Computed values

Q: What does r2SCAN give for an extra He atom in amorphous W2N (in one cell, at the highest saddle of the easiest endless path, with nearby atoms W 1.74, N 1.86, N 1.98 Å away) (remark: a learned potential made the glass; no mode is imaginary here, as the unstable one also moves the host)?
A: The ν_min of the three He modes (host fixed) is 121 cm-1, the He vibrational frequency (host atoms fixed, middle of three modes) is 803 cm-1 and the highest of the three He vibrational frequencies with host atoms fixed is 1187 cm-1.